Computed values

Calculations on the band of the O-H stretch of OH bonded to Ge (one mode per cell) at the reacting site after the step H2O(g) → OH* + H* (at the two atoms of one dimer (bare Ge and bare Ge)) on otherwise H-terminated Si(001)-2×1 (2.4 nm² cell) with r2SCAN+rVV10 (remark: the product may have lower forms) yield a harmonic wavenumber of 3780 cm-1, an anharmonic wavenumber (Morse estimate) of 3593 cm-1 and a harmonic wavenumber with D in place of H of 2752 cm-1.
With rev-vdW-DF2, we obtain for the band of the Si-O stretch of OH bonded to Si (mixed with the motion of the slab's own bonds; the higher in wavenumber of 2 such; one mode per cell) at the reacting site after the step O-H* + Mo(NtBu)2(NMe2)2 → O-Mo(NtBu)2(NMe2)* + HNMe2 on hydroxylated (101) face of α-cristobalite SiO<sub>2</sub> with 4.9 OH nm⁻² present as single silanols (1.6 nm² cell) (remark: such values missed their lab check in r2SCAN+rVV10; the product may have lower forms) a harmonic wavenumber of 920 cm-1.